Calculated properties

Within DFT-PBE, CoNi3SiGe3 (Pm) is found to have an average volume per atom of 13.3 Å³ per atom.
Within DFT-PBEsol, hexagonal molybdenum phosphide is found to have a lowest q = 0 optical phonon frequency ν_opt (minus sign if imaginary) of 411.4 cm^-1.
Within DFT-PBE, GeSnO3 (Amm2) (at 2.5 GPa) (remark: without LO-TO splitting) is found to have a highest optical phonon frequency at Γ of 693 cm^-1.
Within PET-MAD-S 1.6 (machine-learned potential), YIn2N3 (C2/c) (under biaxial strain of -3% in the (001) plane) is found to have a strain energy per atom of 27.88 meV per atom and an average of the two in-plane principal stresses (tension taken as positive) of -11.89 GPa.
Ni3Cu3In2 (R-3m) was studied in DFT-r2SCAN, where its density of states N(E) averaged over approximately EF ± 0.2 eV equals 0.548 states/eV per atom.
Within DFT-PBE, CuBiSCl2 (Cmcm) (uniaxial [010] strain of -2%) is found to have a strain energy per atom of 0.869 meV per atom and a σ_uniaxial (tensile > 0) of -0.516 GPa.
Within PET-MAD-S 1.6 (machine-learned potential), SnGeSi2O8 (Imm2) is found to have an average volume per atom of 9.3 Å³ per atom.
Within PET-MAD-S 1.6 (machine-learned potential), ordered W0.5Mo0.5Al5 (P312) (uniaxial [1-100] strain of +0.5%) is found to have an average volume per atom of 15.1 Å³ per atom.